DFT results

HSE06+D3(BJ) run on C6H6Br2N2O (space group P-1) finished: volume = 12.0 Å³/atom